Simulation summary

| Formula | Space group | Case | Functional | Volume [A^3/atom] |
|---|---|---|---|---|
| ZrHfSe4 | R-3m | +1% biaxial strain in the (0001) plane | r²SCAN | 22.5 |